Simulation summary

| formula | space group | system | functional | remark | result |
|---|---|---|---|---|---|
| CsBaN3O6 | R3 | - | hybrid DFT (HSE06) | - | bulk modulus B 14 GPa |
| MgCd3Se2Te2 | Cmm2 | - | DFT (PBEsol) | - | hole eff. mass (directional harmonic avg.) 0.216 m0; modulus of rigidity (Hill average) 13.92 GPa; modulus of elasticity (Hill average) 37.81 GPa; νH 0.358; polycrystalline longitudinal elastic wave velocity vl 3.471 km/s |
| Sr2InSi | C2 | - | hybrid DFT (HSE06) | - | electronic density of states near the Fermi level (within about 0.4 eV) 0.296 states/eV per atom |
| LiBa2AgP2 | P-6m2 | - | DFT (PBEsol) | - | elastic stiffness constant C13 29.43 GPa; elastic stiffness constant C33 75.01 GPa; elastic stiffness constant C44 32.78 GPa; νH 0.227; polycrystalline longitudinal elastic wave velocity vl 4.385 km/s; polycrystalline shear wave velocity 2.605 km/s |
| W2Nb2GeSi7 | P4mm | - | r2SCAN+D3(BJ)-ATM | - | calculated VBM–CBM gap 0.0 eV |
| CsPdCl3 | C2/m | - | SevenNet-0 (machine-learned potential) | doubtful: it relaxed to a cell whose proportions differ from the given one's by over 8% | volume per atom 36 A^3/atom |
| B2NP | R3m | biaxially strained by -0.75% in the (0001) plane | DFT (r2SCAN) | without LO-TO splitting | highest Γ-point phonon frequency 1087 cm^-1 |
| Hg2Mg2Se3Te | P-4m2 | biaxially strained by +1.6% in the (100) plane | DFT (PBEsol) | - | volume per atom 29 A^3/atom |